| Compound | Space group | Theory | Result |
|---|---|---|---|
| InB3N4 | P-43m, No. 215 | GGA-PBEsol | maximum zone-centre phonon frequency ω_max of the modelled cell 991.7 cm⁻¹; enthalpy of mixing ΔH_mix from the F-43m end members BN and InN 700.7 meV per atom |
| Si3Ge5 | P-43m, No. 215 | GGA-PBE | maximum zone-centre phonon frequency ω_max of the modelled cell 390.3 cm⁻¹ |